DFT results

La₂K₂O₂Br₅ [I4/mmm, No. 139] | DFT-HSE06 | calculated energy band gap 2.39 eV
Ca2YCuS4 [C2/m] | DFT-HSE06 | calculated Eg (direct) 2.27 eV
Si₂BrF₇ [P1, No. 1] | DFT-HSE06 | calculated energy band gap 6.74 eV
PdFeRa₂O₆ [R3m, No. 160] | r2SCAN+U | volumetric mass density 8.32 g cm⁻³ | energy above the convex hull of competing phases 13 meV per atom
RhVTi [I4mm, No. 107] | DFT-r2SCAN | cell volume per atom 14.5 Å3/atom
RuDyB₂ [Pnma, No. 62] | DFT-PBE (remark: 4f moments left out) | net magnetization 0.00 μB/atom
BeRuTi₂ [Fm3̄m, No. 225] | DFT-r2SCAN | net magnetization 0.00 μB/atom
CoMn3Te4 [P-42m] | DFT-HSE06 | calculated energy band gap 1.54 eV